Task: estimate the SevenNet-0+D3(BJ) (machine-learned potential) result for GeSiN2O (space group Cc).
Answer: formation energy -1.20 eV atom⁻¹

Q: What does PBE give for Ag2Ga2TeSe3 (space group Fmm2)?
A: The formation energy is -0.37 eV atom⁻¹.

Task: estimate the MACE-MPA-0 (machine-learned potential) result for Zr₃HfO₈ (space group No. 25).
Answer: formation energy -3.54 eV atom⁻¹

Q: What does r2SCAN give for Na₂KSbI₆ (space group No. 83) (remark: doubtful: it includes the strain energy of another functional's geometry)?
A: The formation energy is -1.04 eV atom⁻¹.

Q: What does rev-vdW-DF2 give for CuGeSb₂Te₅ (space group No. 156)?
A: The formation energy is -0.07 eV atom⁻¹.

Q: What does LAK give for SnTiCa₂O₆ (space group No. 123) (remark: doubtful: it includes the strain energy of another functional's geometry)?
A: The formation energy is -2.91 eV atom⁻¹.

Q: What does LDA give for Zr₃HfS₄O₄ (space group No. 65)?
A: The formation energy is -2.76 eV atom⁻¹.

Task: estimate the SevenNet-l3i5 (machine-learned potential) result for Ti3Ta3Al2C4 (space group P-3m1).
Answer: formation energy -0.77 eV atom⁻¹